DFT results

According to HSE06 on r2SCAN geometries, MgZnO2 (Pmc21) with W on 12.5% of the Mg sites (2.6×10²¹ cm⁻³) (ordered alloy, periodic array of neutral dopants, at the undoped r2SCAN lattice, no spin-orbit coupling) (remark: not checked against measurements; the host is distorted throughout the cell) has a calculated eigenvalue gap between occupied and empty bands of the doped system on the k-mesh used of 1.924 eV.